Simulation summary

## amorphous phase of InGaZnO4 (270 K/ps quench), In atom (bonded to 6 O at 2.05 to 2.54 Å), defect-free, quenched sample 4
r2SCAN meta-GGA results
remark: such values missed their lab check, which had only other elements; a learned potential made the glass
quadrupole coupling C_Q of ¹¹⁵In: 131 MHz
field-gradient asymmetry η: 0.63